DFT results

* orthorhombic MgIr3Ge2 (space group Pnma), (101) surface: r2SCAN WF 4.53 eV
* cubic MoCo2Zn (space group Fm-3m), (110) surface: r2SCAN WF 4.67 eV
* Fe3Pt (space group Pm-3n), (210) surface: r²SCAN+rVV10 WF 4.58 eV
* hexagonal Zr2Ga (space group P6_3/mmc), (10-12) surface: r2SCAN WF 3.79 eV